Calculated properties

With r2SCAN, we obtain for the recoil ejection of Mo from the surface of pristine molybdenum (211) surface (kick along the outward normal to the Mo atom, which has 8 Mo-Mo bonds to the surface and is outermost, 0.97 nm² cell at 0 K) a mean length of its Mo-Mo bonds to the surface (before the kick) of 2.79 Å, a q$_{Bader}$ of the kicked Mo (before the kick) of -0.14 e and a mean Bader charge on the bonded Mo neighbors before the kick of 0.02 e.